HfZr3N4 (hafnium zirconium nitride) (space group P4/mmm, no. 123) by PBEsol (remark: without LO-TO splitting) -> highest phonon wavenumber at q = 0 (without LO–TO splitting) 529 cm-1